DFT results

YRuCu in Imma, under biaxial strain of -1% in the (001) plane
functional: r²SCAN
density of states within about 0.2 eV of the Fermi level: 0.557 states/eV per atom
energy relative to the unstrained cell: 2.039 meV/atom
mean in-plane stress, positive in tension: -2.031 GPa

KAlSe$_{2}$ in C2
functional: r²SCAN
remark: doubtful
hole mass (harmonic mean over directions): 2.083 m_e

LaAgZnGa2 in F222
functional: GGA-PBEsol
density of states within about 0.4 eV of the Fermi level: 0.417 states/eV per atom

In$_{2}$Al$_{4}$P$_{3}$As$_{3}$ in P3m1, under biaxial strain of +1% in the (0001) plane
functional: HSE
calculated smallest direct gap: 1.719 eV
energy relative to the unstrained cell: 2.352 meV/atom
mean in-plane stress, positive in tension: 1.588 GPa

In$_{6}$GaAlAs$_{8}$ in R3m
functional: GGA-PBEsol
bulk modulus: 58 GPa

BaP in C2/m
functional: PET-OMAD-S (machine-learned potential)
volume: 30 Å³/atom

CsH$_{2}$N in Cm, under biaxial strain of -1% in the (100) plane
functional: vdW-DF2
remark: without LO-TO splitting
top optical phonon: 3290 cm-1

WRuCu$_{2}$ in I4/mmm
functional: SOGGA
energy of formation: 0.3 eV/atom

L21 VCo$_{2}$Al
functional: SCAN+rVV10
energy of formation: -0.6 eV/atom

ordered Sn$_{0.2}$Ge$_{0.7}$Si$_{0.1}$ in Imm2
functional: PET-OMAD-S (machine-learned potential)
volume: 25 Å³/atom

Y$_{2}$Si$_{3}$ in Fdd2, using the Sc$_{2}$Si$_{3}$ cell parameters
functional: r²SCAN
electron-phonon coupling constant λ: 0.226
electrons' mean free path at 300 K: 10.33 nm

YScIn$_{2}$N$_{4}$ in I4/mmm
functional: HSE
calculated band gap: 0.9 eV